Sn4Si9C (space group Cm)
functional: BEEF-vdW
ΔHf: 0.26 eV/atom

palladium platinum germanide PdPt5Ge3 (space group Amm2)
functional: HSE06
ΔHf: -0.59 eV/atom

Hf3Sn2Se7Te3 (space group P3m1)
functional: r2SCAN+D3(BJ)
ΔHf: -0.95 eV/atom

lithium strontium tin selenide Li2SrSnSe4 (space group I-42m)
functional: r2SCAN
ΔHf: -1.33 eV/atom